Simulation summary

Ga single atom + 2 V_S (adjacent, both top layer) in free-standing 1H-WS₂ monolayer, adsorbed state for incidence from below
functional: r2SCAN+rVV10
remark: this method missed its lab check
Δz from the sheet mid-plane (positive upward): -3.47 angstrom

single Hf atom on unsupported 1H-phase WSe₂ monolayer with one substitutional O at an upper-face Se site, in its adsorbed configuration, reached from the upper face
functional: r2SCAN+rVV10
remark: this method missed its lab check
Δz from the sheet mid-plane (positive upward): 2.17 angstrom

V adatom on a free-standing h-BN monolayer with a 21.8° 5-7 grain boundary with N-N bonds, at the site of strongest binding
functional: r2SCAN+rVV10
Δz from the sheet mid-plane (positive upward): -1.95 angstrom
net atomic charge of V from Bader analysis: 1.06 e
Hirshfeld magnetic moment of V: 2.91 μ_B
spin moment of the whole cell (N↑ − N↓): 3 μ_B
d_min(V–N): 1.86 angstrom

one Pb atom on free-standing monolayer 1T-HfS2 with one S vacancy in the upper face, where it lands from below
functional: r2SCAN+rVV10
remark: this method missed its lab check
Δz from the sheet mid-plane (positive upward): -3.18 angstrom

one P atom on a free-standing trigonal-prismatic (1H) MoS₂ monolayer with one upper-plane S atom exchanged for O, at a site where it displaces an atom of the sheet
functional: r2SCAN+rVV10
remark: bonds of the sheet break open
z − z_mid (height above the sheet's mid-plane): 1.54 angstrom
lateral separation from the defect centre: 0.08 angstrom
shortest distance between the guest P and the O atoms of the sheet: 1.48 angstrom
shortest distance between the guest P and the Mo atoms of the sheet: 2.39 angstrom

one Pd atom on free-standing monolayer GaS with one S vacancy in the upper face, at its deepest site
functional: r2SCAN+rVV10
Δz from the sheet mid-plane (positive upward): 0.60 angstrom
net atomic charge of Pd from Bader analysis: -0.93 e
Hirshfeld magnetic moment of Pd: 0.00 μ_B
spin moment of the whole cell (N↑ − N↓): 0.0 μ_B
d_min(Pd–Ga): 2.33 angstrom

one Ar atom on free-standing monolayer h-BN with a triangular 16-atom hole (ten B and six N) whose 12 rim atoms are replaced by O, the relaxed defect's two sides differ, and one is called the upper, in its physisorption well on the upper side
functional: r2SCAN+rVV10
z − z_mid (height above the sheet's mid-plane): 2.35 angstrom
lateral separation from the defect centre: 2.99 angstrom
net atomic charge of Ar from Bader analysis: 0.00 e
shortest distance between the guest Ar and the O atoms of the sheet: 3.42 angstrom
shortest distance between the guest Ar and the B atoms of the sheet: 3.70 angstrom
maximum displacement d_max of any atom in the sheet: 0.05 angstrom

one Sc atom on free-standing monolayer 1H-MoSe2 with O in place of one Se of the upper face, at the transition state for passing through
functional: r2SCAN+rVV10
Δz from the sheet mid-plane (positive upward): -1.47 angstrom
net atomic charge of Sc from Bader analysis: 1.63 e
Hirshfeld magnetic moment of Sc: 0.07 μ_B
spin moment of the whole cell (N↑ − N↓): 1 μ_B
d_min(Sc–O): 2.06 angstrom
d_min(Sc–Se): 2.39 angstrom